Crystal; Symmetry; Theory; Magnetic moment per atom [μB per atom]
cubic GeK4Se4; P-43n, No. 218; r2SCAN+rVV10; 0.00
orthorhombic Al2GaN3; Cmc2_1, No. 36; hybrid DFT (HSE06); 0.00